DFT results

Task: estimate the HSE06 result for substitutional Te on the S site (Te<sub>S</sub>) (site 2 of 3) in Sn<sub>4</sub>Ge<sub>4</sub>S<sub>3</sub>Se<sub>5</sub> (Pm) (1 of 6 replaced) (remark: doubtful: it includes the strain energy of another functional's geometry).
Answer: substitution energy E<sub>sub</sub> 0.4 eV

Q: What does HSE06 give for substitutional Ta on the Zr site (Ta<sub>Zr</sub>) (site 2 of 2) in Zr<sub>4</sub>AuC<sub>2</sub>As (P-6m2) (1 of 16 replaced)?
A: The substitution energy E<sub>sub</sub> is 0.6 eV.

Q: What does HSE06 give for substitutional Sn on the vanadium site (Sn<sub>V</sub>) (12-fold site) in V<sub>3</sub>B<sub>2</sub> (P4/mbm) (1 of 18 replaced)?
A: The substitution energy E<sub>sub</sub> is 2.9 eV.

Task: estimate the PBEsol result for substitutional In on the Sn site (In<sub>Sn</sub>) in CaLa<sub>2</sub>CSn (P2/m) (1 of 6 replaced).
Answer: substitution energy E<sub>sub</sub> 1.1 eV

Q: What does HSE06 give for substitutional Sn on the Mo site (Sn<sub>Mo</sub>) in Zn<sub>2</sub>Mo<sub>3</sub>O<sub>8</sub> (P6<sub>3</sub>mc) (1 of 6 replaced) (remark: doubtful: the cells may differ in a second way, such as a distortion that only some of them made, so their differences needn't come from the stated change)?
A: The substitution energy E<sub>sub</sub> is 2.2 eV.

Task: estimate the HSE06 result for substitutional Pb on the Ga site (Pb<sub>Ga</sub>) in Ga<sub>4</sub>NPAs<sub>2</sub> (I-42m) (1 of 16 replaced) (remark: doubtful: it includes the strain energy of another functional's geometry).
Answer: substitution energy E<sub>sub</sub> 2.4 eV

Task: estimate the HSE06 result for substitutional Te on the S site (Te<sub>S</sub>) (site 1 of 2) in Sc<sub>8</sub>As<sub>3</sub>SeS<sub>4</sub> (R-3m) (1 of 8 replaced).
Answer: substitution energy E<sub>sub</sub> 2.2 eV

Q: What does PET-MAD-S 1.6 (machine-learned potential) give for Sb substituting for As in GaAlNAs (P2221) (1 in 8)?
A: The substitution energy E<sub>sub</sub> is 1.6 eV.

Task: estimate the BLYP result for substitutional Sn on the Bi site (Sn<sub>Bi</sub>) in AuInBi (C2/m) (1 of 8 replaced) (remark: doubtful: it includes the strain energy of another functional's geometry).
Answer: substitution energy E<sub>sub</sub> 0.1 eV

Task: estimate the SOGGA11 result for substitutional Cu on the Ni site (Cu<sub>Ni</sub>) in TiTaNiAu (P4mm) (1 of 8 replaced) (remark: doubtful: it includes the strain energy of another functional's geometry).
Answer: substitution energy E<sub>sub</sub> 0.6 eV

Task: estimate the PBEsol result for C substituting for N in CaNiN (P42/mmc) (1 in 8).
Answer: substitution energy E<sub>sub</sub> 2.1 eV

Task: estimate the r²SCAN+D3(BJ) result for C substituting for N (next to 2 Mg, 3 Nb and 1 Sc) in MgScNb2N4 (P2/m) (1 in 16) (remark: doubtful: the cell isn't fully relaxed).
Answer: substitution energy E<sub>sub</sub> 1.7 eV

Q: What does r2SCAN give for substitutional As on the S site (As<sub>S</sub>) in Hg<sub>5</sub>S<sub>2</sub>Te<sub>3</sub> (I-4m2) (1 of 10 replaced)?
A: The substitution energy E<sub>sub</sub> is 1.0 eV.

Task: estimate the PET-OMat-S (machine-learned potential) result for substitutional Fe on the Cr site (Fe<sub>Cr</sub>) (site 3 of 3) in MoCr<sub>7</sub> (R-3m) (1 of 28 replaced).
Answer: substitution energy E<sub>sub</sub> 0.4 eV

Task: estimate the r2SCAN result for Ge substituting for Sb (site 3 of 3) in Ga4AlSb5 (F222) (1 in 15).
Answer: substitution energy E<sub>sub</sub> 0.3 eV

Q: What does r2SCAN give for substitutional S on the As site (S<sub>As</sub>) (site 4 of 4) in In<sub>3</sub>GaAs<sub>4</sub> (Pm) (1 of 16 replaced)?
A: The substitution energy E<sub>sub</sub> is 0.2 eV.

Task: estimate the LDA result for substitutional K on the Sr site (K<sub>Sr</sub>) (site 2 of 2) in BaSr<sub>2</sub>Cu (R3m) (1 of 14 replaced) (remark: doubtful: it includes the strain energy of another functional's geometry).
Answer: substitution energy E<sub>sub</sub> 0.8 eV

Q: What does r²SCAN+SOC give for substitutional Al on the Ge site (Al<sub>Ge</sub>) in ZnGeSn<sub>2</sub>O<sub>6</sub> (R3) (1 of 4 replaced)?
A: The substitution energy E<sub>sub</sub> is -4.9 eV.

Q: What does LDA give for substitutional In on the Si site (In<sub>Si</sub>) (5-fold site) in Ca<sub>2</sub>Zn<sub>4</sub>GeSi<sub>3</sub> (C222) (1 of 9 replaced) (remark: doubtful: it includes the strain energy of another functional's geometry)?
A: The substitution energy E<sub>sub</sub> is 0.6 eV.

Task: estimate the r²SCAN+SOC result for substitutional Cd on the Mg site (Cd<sub>Mg</sub>) (next to 4 Ir and 10 Mg) in Mg<sub>6</sub>Ir<sub>2</sub>Ag (P-3m1) (1 of 24 replaced) (remark: doubtful: it includes the strain energy of another functional's geometry).
Answer: substitution energy E<sub>sub</sub> 0.2 eV

Q: What does HSE06 give for substitutional W on the Ti site (W<sub>Ti</sub>) in Hf<sub>2</sub>TiInN (P4/mmm) (1 of 6 replaced) (remark: doubtful: it includes the strain energy of another functional's geometry)?
A: The substitution energy E<sub>sub</sub> is 1.6 eV.

Q: What does LDA give for substitutional P on the Ge site (P<sub>Ge</sub>) in Y<sub>2</sub>GeO<sub>5</sub> (C2/c) (1 of 4 replaced) (remark: doubtful: it includes the strain energy of another functional's geometry)?
A: The substitution energy E<sub>sub</sub> is 0.4 eV.

Q: What does PET-OMat-S (machine-learned potential) give for substitutional I on the Te site (I<sub>Te</sub>) (site 1 of 3) in WMoSTe<sub>3</sub> (Cm) (1 of 12 replaced) (remark: doubtful: it includes the strain energy of another functional's geometry)?
A: The substitution energy E<sub>sub</sub> is 0.7 eV.

Task: estimate the SevenNet-l3i5 (machine-learned potential) result for substitutional Ti on the Sc site (Ti<sub>Sc</sub>) in a sheet of ScSe<sub>2</sub> (1 of 12 replaced).
Answer: substitution energy E<sub>sub</sub> 0.9 eV